DFT results

At the r²SCAN level, an O atom (bonded to 3 Ga; to 4 Ga without the defect; 3.73 Å from the defect) at interstitial H (charge +1; as a hydroxyl; nearest metals Ga at 2.3 Å, Zn at 2.6 Å, Zn at 2.6 Å, Ga at 3.0 Å and Zn at 3.3 Å) in a-Ga-Zn-O (cation ratio Ga:Zn = 2:1) (remark: not checked against measurements; a learned potential made the glass; without the cell's charged background, about 0.2 eV higher per unit of positive charge; with the core hole its sign may differ) shows an initial-state ΔBE(O 1s) vs. the O mean in the defect-free film of -0.46 eV and an O 1s binding energy shift in the initial-state approximation, relative to the same atom without the defect of -0.10 eV.
According to r²SCAN, an O atom (bonded to 3 In and 1 Zn; 3.79 Å from the defect) at an O vacancy holding one H (charge +1; as H on metal; the missing O was bonded to 2 Ga and 1 Zn; nearest metals Ga at 1.7 Å, Zn at 2.1 Å, Ga at 2.8 Å, Zn at 2.9 Å and In at 3.4 Å) in amorphous InGaZnO_x (In/Ga/Zn molar ratio 2/1/2) (remark: not checked against measurements; a learned potential made the glass; includes a lasting rearrangement of the glass; without the cell's charged background, about 0.2 eV higher per unit of positive charge; with the core hole its sign may differ) has an initial-state ΔBE(O 1s) vs. the O mean in the defect-free film of -0.05 eV and an O 1s binding energy shift in the initial-state approximation, relative to the same atom without the defect of 0.16 eV.
At the r²SCAN level, an O atom (bonded to 3 In and 1 Zn; 2.70 Å from the defect) at an O vacancy with one H 2.5 Å away (charge -1; as H on metal; the missing O was bonded to 4 In; the metals nearest to the vacant site are In at 1.9 Å, In at 2.0 Å, In at 2.5 Å, In at 2.7 Å and Ga at 3.6 Å) in low-density non-crystalline InGaZnO₄ (mass density 5.53 g/cm³) (remark: not checked against measurements; a learned potential made the glass; metals trap two of the electrons, and in HSE06 such forms are almost never as stable as charge +1; includes a lasting rearrangement of the glass; without the cell's charged background, about 0.2 eV higher per unit of positive charge; with the core hole its sign may differ) shows an initial-state ΔBE(O 1s) vs. the O mean in the defect-free film of -0.18 eV and an O 1s binding energy shift in the initial-state approximation, relative to the same atom without the defect of -0.18 eV.
According to r²SCAN, an O atom (bonded to 2 In and 1 Zn; to 3 In and 1 Zn without the defect; 3.31 Å from the defect) at an O vacancy holding one H (charge -1; as H on metal; the missing O was bonded to 2 In and 2 Zn; nearest metals Zn at 1.7 Å, In at 1.8 Å, Zn at 2.0 Å, In at 2.4 Å and In at 3.5 Å) in amorphous InGaZnO_x (In/Ga/Zn molar ratio 2/1/3) (remark: not checked against measurements; a learned potential made the glass; it may ionize in a larger cell; metals trap two of the electrons, and in HSE06 such forms are almost never as stable as charge +1; without the cell's charged background, about 0.2 eV higher per unit of positive charge; with the core hole its sign may differ) has an initial-state ΔBE(O 1s) vs. the O mean in the defect-free film of -0.65 eV and an O 1s binding energy shift in the initial-state approximation, relative to the same atom without the defect of -0.47 eV.
At the r²SCAN level, an O atom (bonded to 1 In and 3 Zn; 2.88 Å from the defect) at an O vacancy holding one H (charge +1; as H on metal; the missing O was bonded to 2 In and 1 Zn; nearest metals Zn at 1.9 Å, In at 2.2 Å, In at 2.5 Å, Zn at 3.2 Å and In at 3.2 Å) in a-In-Zn-O (cation ratio In:Zn = 5:1) (remark: not checked against measurements; a learned potential made the glass; without the cell's charged background, about 0.2 eV higher per unit of positive charge; with the core hole its sign may differ) shows an initial-state ΔBE(O 1s) vs. the O mean in the defect-free film of 0.35 eV and an O 1s binding energy shift in the initial-state approximation, relative to the same atom without the defect of 0.08 eV.
According to r²SCAN, an O atom (bonded to 2 Ga and 2 Zn; to 1 Ga and 2 Zn without the defect; 3.89 Å from the defect) at an O vacancy (charge +2; the missing O was bonded to 1 In, 1 Ga and 1 Zn; nearest metals Ga at 2.0 Å, Zn at 2.3 Å, In at 2.8 Å, Ga at 3.1 Å and Zn at 3.1 Å) in amorphous In-Ga-Zn oxide (In:Ga:Zn = 1:4:1) (remark: not checked against measurements; a learned potential made the glass; includes a lasting rearrangement of the glass; without the cell's charged background, about 0.2 eV higher per unit of positive charge; with the core hole its sign may differ) has an initial-state ΔBE(O 1s) vs. the O mean in the defect-free film of -0.17 eV and an O 1s binding energy shift in the initial-state approximation, relative to the same atom without the defect of 0.20 eV.
According to r²SCAN, an O atom (bonded to 1 Ga and 2 Zn; 2.98 Å from the defect) at an O vacancy (charge 0; the missing O was bonded to 1 In and 2 Zn; nearest metals Zn at 1.6 Å, Zn at 1.7 Å, In at 1.8 Å, Zn at 2.8 Å and In at 3.0 Å) in amorphous InGaZnO_x (In/Ga/Zn molar ratio 1/1/4) (remark: not checked against measurements; a learned potential made the glass; with the core hole its sign may differ) has an initial-state ΔBE(O 1s) vs. the O mean in the defect-free film of -0.34 eV and an O 1s binding energy shift in the initial-state approximation, relative to the same atom without the defect of -0.06 eV.
At the r²SCAN level, an O atom (of a hydroxyl; neighbours In at 2.11 Å (which has 6 O), In at 2.14 Å (6 O), In at 2.35 Å (6 O); H at 0.975 Å; 0.97 Å from the defect) at interstitial H (charge -1; as a hydroxyl; nearest metals In at 2.4 Å, In at 2.5 Å, In at 2.5 Å, In at 2.6 Å and Ga at 3.0 Å) in a-In-Ga-O (cation ratio In:Ga = 2:1) (remark: not checked against measurements; a learned potential made the glass; metals trap two of the electrons, and in HSE06 such forms are almost never as stable as charge +1; includes a lasting rearrangement of the glass; without the cell's charged background, about 0.2 eV higher per unit of positive charge; with the core hole its sign may differ) shows an initial-state ΔBE(O 1s) vs. the O mean in the defect-free film of 0.62 eV and an O 1s binding energy shift in the initial-state approximation, relative to the same atom without the defect of 1.20 eV.
At the r²SCAN level, an O atom (bonded to 1 In and 4 Zn; 3.12 Å from the defect) at interstitial H (charge -1; as H on metal; nearest metals Zn at 1.6 Å, Zn at 1.7 Å, In at 2.8 Å, Zn at 2.8 Å and Zn at 3.3 Å) in a-In-Zn-O (cation ratio In:Zn = 1:2) (remark: not checked against measurements; a learned potential made the glass; usually not the lowest form at this charge; without the cell's charged background, about 0.2 eV higher per unit of positive charge; with the core hole its sign may differ) shows an initial-state ΔBE(O 1s) vs. the O mean in the defect-free film of 0.07 eV and an O 1s binding energy shift in the initial-state approximation, relative to the same atom without the defect of -0.07 eV.
At the r²SCAN level, an O atom (neighbours Ga at 1.87 Å (which has 4 O), Ga at 2.12 Å (5 O), In at 2.16 Å (4 O), In at 2.38 Å (5 O); 2.46 Å from the defect) at interstitial H (charge -1; as H on metal; nearest metals In at 1.9 Å, In at 2.0 Å, Ga at 2.7 Å, In at 3.2 Å and In at 3.2 Å) in a-In-Ga-O (cation ratio In:Ga = 3:1) (remark: not checked against measurements; a learned potential made the glass; usually not the lowest form at this charge; includes a lasting rearrangement of the glass; without the cell's charged background, about 0.2 eV higher per unit of positive charge; with the core hole its sign may differ) shows an initial-state ΔBE(O 1s) vs. the O mean in the defect-free film of 0.24 eV and an O 1s binding energy shift in the initial-state approximation, relative to the same atom without the defect of -0.30 eV.
At the r²SCAN level, an O atom (bonded to 3 Ga; 2.64 Å from the defect) at an O vacancy holding one H (charge +1; as H on metal; the missing O was bonded to 1 Ga and 2 Zn; nearest metals Ga at 1.7 Å, Zn at 1.9 Å, Zn at 3.3 Å, Zn at 3.3 Å and Ga at 3.3 Å) in a-Ga-Zn-O (cation ratio Ga:Zn = 1:2) (remark: not checked against measurements; a learned potential made the glass; without the cell's charged background, about 0.2 eV higher per unit of positive charge; with the core hole its sign may differ) shows an initial-state ΔBE(O 1s) vs. the O mean in the defect-free film of 0.75 eV and an O 1s binding energy shift in the initial-state approximation, relative to the same atom without the defect of 0.08 eV.
According to r²SCAN, an O atom (neighbours Ga at 1.80 Å (which has 4 O), Zn at 1.91 Å (5 O), Zn at 1.92 Å (4 O)) in amorphous InGaZnO_x (In/Ga/Zn molar ratio 3/2/1) (quenched sample no. 5, free of defects) (remark: not checked against measurements; a learned potential made the glass) has an initial-state ΔBE(O 1s) vs. the O mean in the defect-free film of -0.20 eV.